Computed values

MACE-MPA-0 (machine-learned potential) predicts that NiCu (Pmmn) (-0.75% biaxial strain in the (001) plane) has an energy difference ΔE with respect to the unstrained lattice of 1.072 meV atom⁻¹ and an average in-plane stress (σ_xx + σ_yy)/2 (tensile > 0) of -2.058 GPa.
DFT-PBEsol predicts that Sn2GeSiO8 (I-4, no. 82) (biaxially strained by +1.5% in the (100) plane, cell otherwise fixed) has an energy difference ΔE with respect to the unstrained lattice of 5.076 meV atom⁻¹ and an average in-plane stress (σ_xx + σ_yy)/2 (tensile > 0) of 5.678 GPa.
PET-OMAD-S (machine-learned potential) predicts that TeSe2 (P4_32_12, no. 96) (+1% (110) biaxial strain) has an energy difference ΔE with respect to the unstrained lattice of 1.151 meV atom⁻¹ and an average in-plane stress (σ_xx + σ_yy)/2 (tensile > 0) of 0.635 GPa.
PET-OMat-S (machine-learned potential) gives Ni4GeSi3 (R3, no. 146) (-3.6% (0001) biaxial strain) an energy difference ΔE with respect to the unstrained lattice of 18.05 meV atom⁻¹ and an average in-plane stress (σ_xx + σ_yy)/2 (tensile > 0) of -6.627 GPa.